Calculated properties

| Formula | Case | Method | Remark | Result |
|---|---|---|---|---|
| Σ17(334)[1-10] symmetric tilt interface in a bicrystal of fcc Au | - | LAK + Landauer transport | the same calculation in r2SCAN missed its lab check; a lower structure may exist; may depend on the cell's size; the boundary changed form in its last relaxation | resistance-area product 0.172 fΩ m²; mean probability of electron backscattering at the interface 12.7 %; areal Landauer conductance 0.7421 ×10¹⁵ S/m² |
| the bcc W(110) / 7 O atoms per nm² / fcc Cu(111) junction | listed from the bottom up, matched at 14:18 surface cells, strained by up to 1.3%, each crystal's close-packed rows turned from the last one's by 6° | PBEsol with spin–orbit coupling + Landauer transport | the same calculation in r2SCAN missed its lab check on sharp joins of pure metals; an idealized interface | resistance-area product 1.90 fΩ m²; average probability that an electron coming from the lower W is reflected 55.8 %; mean electron reflectance for downward incidence from the upper Cu 70.3 %; areal Landauer conductance 0.3316 ×10¹⁵ S/m² |
| C11b MoSi2(110) / one sheet of graphene / C11b MoSi2(110) junction | listed from the bottom up, matched at 4:13:4 surface cells, strained by up to 1.1%, each crystal's close-packed rows turned from the last one's by 16° then 16°, taking the sheet's zigzag rows | r2SCAN + Landauer transport | this method missed its lab check on sharp joins of pure metals; an idealized interface; sensitive to the cell, as the crystal has few channels | resistance-area product 14.7 fΩ m²; mean probability of electron backscattering at the interface 62.6 %; areal Landauer conductance 0.04263 ×10¹⁵ S/m² |
| bcc Mo(110) / about 10 Å of melt-quenched Ta / bcc Mo(110) junction | lowest-energy of 2 small samples, layers listed bottom to top, close-packed rows parallel | LAK + Landauer transport | the same calculation in r2SCAN missed its lab check on sharp joins of pure metals; a learned potential made the glass; the film has at least partly crystallized | resistance-area product 1.54 fΩ m²; mean probability of electron backscattering at the interface 63.2 %; areal Landauer conductance 0.4106 ×10¹⁵ S/m² |
| 3.2 O atoms/nm² at the interface between CsCl-type IrAl(110) and CsCl-type IrAl(110) | stack order bottom → top, close-packed rows ∥ | LAK + Landauer transport | the same calculation in r2SCAN missed its lab check on sharp joins of pure metals; an idealized interface | resistance-area product 5.59 fΩ m²; mean probability of electron backscattering at the interface 61.2 %; areal Landauer conductance 0.1095 ×10¹⁵ S/m² |
| Σ9 (221)[1-10] symmetric tilt grain boundary in CsCl-type RuAl | - | r2SCAN + Landauer transport | this method missed its lab check on pure metals' clean boundaries | resistance-area product 0.839 fΩ m²; mean probability of electron backscattering at the interface 53.6 %; areal Landauer conductance 0.6392 ×10¹⁵ S/m² |
| MnP-type NiSi(010) / 4 atomic planes of bcc Ta(110) / MnP-type NiSi(010) junction | bottom/middle/top, surface cell ratio 3:11:3, ε_max = 1.1%, in-plane rotation of close-packed rows between adjacent crystals 7° (lower interface), 7° (upper interface) | LAK + Landauer transport | the same calculation in r2SCAN missed its lab check on sharp joins of pure metals; an idealized interface; a lower structure may exist | resistance-area product 3.31 fΩ m²; mean probability of electron backscattering at the interface 64.6 %; areal Landauer conductance 0.1955 ×10¹⁵ S/m² |
| bcc W(110)–bcc Ta(110)–bcc W(110) double-interface system with 7 Ta planes | stack given from the bottom up, maximum strain 2.7%, parallel close-packed rows | PBEsol with spin–orbit coupling + Landauer transport | the same calculation in r2SCAN missed its lab check on sharp joins of pure metals; an idealized interface | resistance-area product 1.43 fΩ m²; mean probability of electron backscattering at the interface 50.2 %; areal Landauer conductance 0.3515 ×10¹⁵ S/m² |
| junction of face-centered cubic rhodium (111) with Ru₂Al₃(110) in the Os₂Al₃ structure | lower crystal first, 15:3 ratio of surface cells, max. strain 1.5%, 25° between close-packed directions of adjacent crystals | PBEsol + Landauer transport | the same calculation in r2SCAN missed its lab check on sharp joins of pure metals; an idealized interface | resistance-area product 1.84 fΩ m²; average probability that an electron coming from the lower Rh is reflected 85.0 %; mean electron reflection probability for incidence from the upper Ru₂Al₃ 36.7 %; areal Landauer conductance 0.3306 ×10¹⁵ S/m² |
| Si-terminated fluorite NiSi₂(111)/C/Si-terminated fluorite NiSi₂(111) junction with 8 C atoms/nm² | bottom-to-top order, close-packed directions parallel, both leads aligned | r2SCAN + Landauer transport | this method missed its lab check on sharp joins of pure metals; an idealized interface; a lower structure may exist | resistance-area product 3.18 fΩ m²; mean probability of electron backscattering at the interface 64.5 %; areal Landauer conductance 0.2027 ×10¹⁵ S/m² |
| the I2 stacking fault on (0 0 0 1) with displacement vector 1/3[1 0 -1 0] in hcp Ru | - | r2SCAN + Landauer transport | this method missed its lab check | resistance-area product 0.233 fΩ m²; mean probability of electron backscattering at the interface 28.1 %; areal Landauer conductance 1.205 ×10¹⁵ S/m² |
| Σ3 (77-5)/(-1 -1 11) [1-10] asymmetric tilt grain boundary in copper, fcc phase | - | PBEsol + Landauer transport | the same calculation in r2SCAN missed its lab check; may depend on the cell's size | resistance-area product 0.121 fΩ m²; mean probability of electron backscattering at the interface 11.9 %; areal Landauer conductance 0.9863 ×10¹⁵ S/m² |
| the Σ3 (111)[1-10] symmetric tilt grain boundary in bcc Ta | - | LAK + Landauer transport | the same calculation in r2SCAN missed its lab check; a lower structure may exist; may depend on the cell's size | resistance-area product 1.09 fΩ m²; mean probability of electron backscattering at the interface 64.1 %; areal Landauer conductance 0.5866 ×10¹⁵ S/m² |
| Ti substituting for Si at the asymmetric 82° grain boundary (-1 3 -2)/(-1 0 1) in C54 TiSi2 | lowest arrangement found, 4.97 antisite atoms per nm², with a the shortest axis and c the longest | r2SCAN + Landauer transport | this method missed its lab check on pure metals' clean boundaries; a lower structure may exist; without spin, though a magnetic state lies lower | resistance-area product 2.29 fΩ m²; mean electron reflection probability for incidence from the (-1 3 -2) grain 58.8 %; mean electron reflection probability for incidence from the (-1 0 1) grain 59.8 %; areal Landauer conductance 0.2590 ×10¹⁵ S/m² |
| asymmetric 45.0° grain boundary (4 -4 1)/(-1 -14 10) (Σ99) in CsCl-type NiAl | - | PBEsol + Landauer transport | the same calculation in r2SCAN missed its lab check on pure metals' clean boundaries; a form of nearly equal energy has another resistance | resistance-area product 0.723 fΩ m²; mean electron reflection probability for incidence from the (4 -4 1) grain 43.2 %; mean electron reflection probability for incidence from the (-1 -14 10) grain 42.6 %; areal Landauer conductance 0.5936 ×10¹⁵ S/m² |
| D513 Ni2Al3(11-20) / 7.4 F atoms per nm² / D513 Ni2Al3(11-20) junction | stack order bottom → top, close-packed rows ∥ | LAK + Landauer transport | the same calculation in r2SCAN missed its lab check on sharp joins of pure metals; an idealized interface; a lower structure may exist | resistance-area product 1.57 fΩ m²; mean probability of electron backscattering at the interface 46.4 %; areal Landauer conductance 0.2948 ×10¹⁵ S/m² |
| Σ81 (778)[1-10] symmetric tilt grain boundary in bcc Mo | - | r2SCAN + Landauer transport | this method missed its lab check; may not be converged | resistance-area product 0.715 fΩ m²; mean probability of electron backscattering at the interface 46.4 %; areal Landauer conductance 0.6489 ×10¹⁵ S/m² |
| the asymmetric 37° grain boundary (-4 -3 5)/(-1 0 1) in θ-CuAl2 | - | PBEsol + Landauer transport | the same calculation in r2SCAN missed its lab check on pure metals' clean boundaries; a lower structure may exist; a form of nearly equal energy has another resistance | resistance-area product 0.590 fΩ m²; mean probability of electron backscattering at the interface 37.4 %; areal Landauer conductance 0.6328 ×10¹⁵ S/m² |
| Σ17 (334)[1-10] symmetric tilt grain boundary in bcc W | - | PBEsol + Landauer transport | the same calculation in r2SCAN missed its lab check | resistance-area product 1.16 fΩ m²; mean probability of electron backscattering at the interface 51.9 %; areal Landauer conductance 0.4459 ×10¹⁵ S/m² |
| the fcc Cu(111) / D022 Al3Nb(112) junction | listed from the bottom up, matched at 15:3 surface cells, strained by up to 2.1%, each crystal's close-packed rows turned from the last one's by 11° | LAK + Landauer transport | the same calculation in r2SCAN missed its lab check on sharp joins of pure metals; an idealized interface; sensitive to the cell, as the crystal has few channels | resistance-area product 7.67 fΩ m²; average probability that an electron coming from the lower Cu is reflected 93.3 %; mean electron reflection probability for incidence from the upper Al₃Nb 21.2 %; areal Landauer conductance 0.07466 ×10¹⁵ S/m² |
| Σ27 (115)[1-10] symmetric tilt grain boundary in L12 Al3Sc | - | r2SCAN + Landauer transport | this method missed its lab check on pure metals' clean boundaries | resistance-area product 1.22 fΩ m²; mean probability of electron backscattering at the interface 41.3 %; areal Landauer conductance 0.3390 ×10¹⁵ S/m² |
| fcc Rh(111) / 7 atomic planes of N-terminated WC-type TaN(0001) / fcc Rh(111) junction | stack listed bottom to top, 16:13:16 surface unit cells, maximum strain 1%, twist between close-packed rows of successive crystals 14° then 14°, leads twinned | r2SCAN + Landauer transport | this method missed its lab check on sharp joins of pure metals; an idealized interface; it has moments that may be an artifact | resistance-area product 9.06 fΩ m²; mean probability of electron backscattering at the interface 95.3 %; areal Landauer conductance 0.1051 ×10¹⁵ S/m² |
| Cu(111)–Rh(111) junction of two fcc metals | listed from the bottom up, coherent, strained by up to 3.1%, close-packed rows parallel | r2SCAN + Landauer transport | this method missed its lab check; an idealized interface | resistance-area product 0.380 fΩ m²; average probability that an electron coming from the lower Cu is reflected 14.0 %; mean electron reflectance for downward incidence from the upper Rh 58.5 %; areal Landauer conductance 0.9545 ×10¹⁵ S/m² |
| asymmetric 35.4° grain boundary (1 -4 1)/(-11 -4 5) (Σ27) in CsCl-type OsAl | - | PBEsol + Landauer transport | the same calculation in r2SCAN missed its lab check on pure metals' clean boundaries | resistance-area product 1.72 fΩ m²; mean electron reflection probability for incidence from the (1 -4 1) grain 69.3 %; mean electron reflection probability for incidence from the (-11 -4 5) grain 70.3 %; areal Landauer conductance 0.4051 ×10¹⁵ S/m² |